According to DFT-r2SCAN, Hf1 Ir1 Zn2 (space group Pmmn, no. 59) has a volume per atom of 15 Å3/atom.

At the r2SCAN+rVV10 level, C₁₀H₅FN₂ (space group P1̄, no. 2) shows a single-crystal elastic constant C44 of 8.6 GPa, a single-crystal elastic constant C55 of 8.7 GPa, a single-crystal elastic constant C66 of 2.9 GPa, a single-crystal elastic constant C14 of 2.5 GPa, a single-crystal elastic constant C15 of -4.2 GPa and a single-crystal elastic constant C16 of 1.7 GPa.

At the DFT-r2SCAN level, Mn1 N1 Ni2 Zn1 (space group P4/mmm, no. 123) shows a partial DOS of Mn 3d states at E_F per eV and Mn atom of 0.49, a partial DOS of Ni 3d states at E_F per eV and Ni atom of 0.59, a partial DOS of Zn 3d states at E_F per eV and Zn atom of 0.008 and a partial DOS of N 2p states at E_F per eV and N atom of 0.18.

According to r2SCAN+rVV10, Ag1 Cl4 K1 Na2 (space group Cmcm, no. 63) has an average Bader volume of K of 20.9 Å^3, an average Bader volume of Na of 9.4 Å^3, an average Bader volume of Ag of 21.5 Å^3 and an average Bader volume of Cl of 33.8 Å^3.

According to r2SCAN+rVV10, C₁₆H₁₁F₃N₂O₃ (space group P1̄, no. 2) has an effective hole mass 6° away from the [110] direction of 8.5 m_e and an effective hole mass 22° away from the [11̄1] direction of 26 m_e.

According to r2SCAN+rVV10, lead sulfide (space group P6₃/mmc, no. 194) has a main component V_zz of the EFG tensor at Pb of -4.27 ×10²¹ V/m², a quadrupole asymmetry parameter for lead of 0.00, a main component V_zz of the EFG tensor at S of 2.62 ×10²¹ V/m², a quadrupole asymmetry parameter for sulfur of 0.00, an abs(C_Q) for S of 4.39 MHz and a frequency of the uppermost S NQR line of 2.20 MHz.

According to r2SCAN+rVV10, Sr3Cu2Cd2Sb4 (space group P-3m1) has an energy above the ground-state hull of 12 meV per atom, an E_coh per atom of 3.27 eV/atom, a theoretical density of 6.03 g/cm3 and a formation enthalpy with spin-orbit coupling of -0.730 eV/atom.

At the r2SCAN+rVV10 level, K7O2Br3 (space group I4/mmm) shows an energy above the ground-state hull of 1 meV per atom, an E_coh per atom of 2.98 eV/atom and a theoretical density of 2.60 g/cm3.

At the DFT-r2SCAN level, La2Cu4ZnSi3 (space group P-4m2) shows a real permittivity ε′ at 633 nm of 0.73 and a dielectric loss factor ε″ at 633 nm wavelength of 14.

At the DFT-r2SCAN level, F10 Hg4 Pb1 (space group I4/m, no. 87) shows an average Bader volume of Pb of 19.7 Å^3, an average Bader volume of Hg of 17.5 Å^3 and an average Bader volume of F of 13.1 Å^3.

According to DFT-r2SCAN, Pd6 Sn2 Sr3 (space group Im3̄m, no. 229) has a Fermi-level DOS including spin-orbit effects of 0.60 per eV per atom.

At the r2SCAN with spin–orbit coupling level, Ba10(PO4)6S (space group P-3) shows a spin splitting ΔE_VB of 0.00 meV, a spin-splitting coefficient α_VB of 0.00 eV Å, a conduction-band spin splitting of 0.00 meV and a k-linear conduction-band spin-splitting coefficient of 0.00 eV Å.

At the DFT-r2SCAN level, LaMgFe2Al7 (space group Pbam) shows a partial DOS of La 5d states at E_F per eV and La atom of 0.25, a partial DOS of La 4f states at E_F per eV and La atom of 0.14, a partial DOS of Fe 3d states at E_F per eV and Fe atom of 0.97 and a partial DOS of Al 3p states at E_F per eV and Al atom of 0.22.

According to DFT-r2SCAN, Al2 Pr1 Zn2 (space group I4/mmm, no. 139) has a Pr 5d orbital occupancy per atom of 2.6, an occupied Pr 5d band center relative to the Fermi level of -1.98 eV, a Zn 3d orbital occupancy per atom of 9.9, an occupied Zn 3d band center relative to the Fermi level of -7.60 eV, an Al 3p orbital occupancy per atom of 2.6 and an occupied Al 3p band center relative to the Fermi level of -3.07 eV.

At the DFT-r2SCAN level, Au2 La1 (space group P6/mmm, no. 191) shows a real permittivity ε′ at 633 nm of -7.5 and a dielectric loss factor ε″ at 633 nm wavelength of 7.0.

According to r2SCAN+rVV10, LaMg3As3 (space group R-3) has an electron effective mass in the ab plane of 0.40 m_e and an electron m* (∥ c) of 3.9 m_e.

At the DFT-r2SCAN level, La4 Sn3 Y1 (space group I4/mcm, no. 140) shows a ħω_p of 2.02 eV, a √⟨v_F²⟩ of 2.48 ×10⁵ m/s, a resistivity–mean free path product (ρλ) of 34.9 ×10⁻¹⁶ Ω m², a minimum plasma frequency of 1.66 eV, an ω_p,max of 2.59 eV and a product of resistivity and electron mean free path along the most favourable axis of 26.7 ×10⁻¹⁶ Ω m².

At the r2SCAN+rVV10 level, Mn1 Na3 Te6 Ti2 (space group C2/m, no. 12) shows a heat of formation of -0.9 eV/atom.

According to DFT-r2SCAN, Bi1 C2 Nb4 Sn1 (space group P6̄m2, no. 187) has a ħω_p of 4.98 eV, a √⟨v_F²⟩ of 5.70 ×10⁵ m/s, a resistivity–mean free path product (ρλ) of 13.0 ×10⁻¹⁶ Ω m², a minimum plasma frequency of 3.88 eV, an ω_p,max of 5.44 eV and a product of resistivity and electron mean free path along the most favourable axis of 10.9 ×10⁻¹⁶ Ω m².

At the DFT-r2SCAN level, Ag3 Ca3 Zn2 (space group Cmcm, no. 63) shows an average Bader volume of Ca of 15.6 Å^3, an average Bader volume of Ag of 31.3 Å^3 and an average Bader volume of Zn of 22.7 Å^3.

At the r2SCAN+rVV10 level, K2 Mg1 S2 (space group Ibam, no. 72) shows a mean Bader effective charge Q_B of K of 0.81 e, a mean Bader effective charge Q_B of Mg of 1.65 e and a mean Bader effective charge Q_B of S of -1.63 e.

At the r2SCAN+rVV10 level, Ba2 Bi1 Na2 Sb1 (space group P6̄m2, no. 187) shows an electron effective mass for density of states calculations of 0.88 m_e, a N_C (300 K) of 2.1e+19 cm⁻³, an energy separation to the next conduction band of 1.33 eV, an effective mass (holes) of 0.22 m_e, a valence-band density-of-states effective mass of 0.26 m_e and an effective density of states at the valence band edge at 300 K of 3.2e+18 cm⁻³.

According to DFT-HSE06, Ga1 P1 Se4 (space group C2/c, no. 15) has a calculated direct band gap of 2.16 eV and a calculated E_g^SOC of 2.07 eV.

At the DFT-r2SCAN level, La2Co3RuAs4 (space group P-4m2) shows a net magnetic moment μ of 0.0 μB/atom.